Calculated properties

GeSi5 (Imm2), at 2 GPa by PBEsol → calculated bandgap 0.41 eV
monoclinic AgCuGeTe3 (Cm) by SevenNet-l3i5 (machine-learned potential) → G_Hill 12.27 GPa, polycrystalline Young's modulus (Hill) 33.59 GPa